DFT results

Q: What does r²SCAN give for TiFeP [Pnma]?
A: The second-order elastic constant C11 is 319 GPa, the second-order elastic constant C12 is 141 GPa, the second-order elastic constant C13 is 71.7 GPa, the second-order elastic constant C22 is 284 GPa, the second-order elastic constant C23 is 103 GPa and the second-order elastic constant C33 is 281 GPa.

Q: What does r2SCAN+rVV10 give for EuKPSe4 [P2_1/m]?
A: The second-order elastic constant C46 is -2.2 GPa.